{"formula": "MgHfIrIn", "sg": "F-43m", "xc": "PBEsol", "atomic volume [Å^3/atom]": 18}
{"formula": "FrLuSe2", "sg": "P63/mmc", "xc": "r2SCAN", "remark": "without LO-TO splitting", "top zone-centre optical mode [cm⁻¹]": 194}
{"formula": "V5Au", "sg": "Cmmm", "xc": "PET-MAD-S 1.6 (machine-learned potential)", "bulk modulus [GPa]": 173}
{"formula": "Hg5MgSe2Te4", "sg": "P3m1", "xc": "HSE06", "calculated bandgap energy [eV]": 0.0}
{"formula": "Ti3MoIn2", "sg": "P4/mmm", "xc": "PET-MAD-S 1.6 (machine-learned potential)", "elastic constant C44 [GPa]": 54.02, "Poisson's ratio from the Hill-averaged bulk and shear moduli": 0.306, "aggregate compressional wave velocity V_P [km s⁻¹]": 4.801, "aggregate shear-wave velocity V_S [km s⁻¹]": 2.536, "elastic-constant Debye temperature T_D [K]": 322.1}
{"formula": "Nb5Mo", "sg": "Cmmm", "xc": "r2SCAN", "min. optical phonon freq. at Γ (imag. as negative) [cm⁻¹]": 120.7}
{"formula": "Mg2CdNi3Zn2", "sg": "Immm", "xc": "PBEsol", "atomic volume [Å^3/atom]": 14}
{"formula": "Sc2BiGaO", "sg": "P4/mmm", "xc": "MS2", "DOS near E_F (about ±0.4 eV) [states/eV per atom]": 0.641}